HSE06-D3(BJ)//r2SCAN+rVV10 run on amorphous SiO2 with 4.1 OH groups per square nanometer, reaction O-H* + SiMe3Cl → O-SiMe2Cl* + CH4 (first ligand exchange), lateral cell area of 1.45 nm² (remark: r2SCAN+rVV10 missed its lab check on barriers; one patch of a glass that a learned potential made) finished: ΔE‡ (from the adsorbed state) = 2.13 eV, transition-state energy relative to the separated reactants = 1.14 eV, Ea,rev (from adsorbed products) = 3.12 eV, overall energy barrier including desorption (largest rise from any state to a later one) = 2.13 eV
HSE06-D3(BJ)//r2SCAN+rVV10 with a ωB97M-V cluster correction run on H-Si(100) surface (2×1, 1 H on each dimer atom), etch step (*Si)2(*SiH)SiH + HCl(g) → (*Si)2SiHCl + *SiH2 (HCl breaking the Si-Si dimer bond; biaxially strained by -2%), 1.14 nm² slab model (remark: r2SCAN+rVV10 missed its lab check on barriers) finished: barrier height ΔE‡ above the adsorbed pre-reaction complex = 1.54 eV, transition-state energy relative to the separated reactants = 1.40 eV, reverse barrier = 2.37 eV, ΔE‡_overall (maximum of Ej − Ei with state j after state i) = 1.54 eV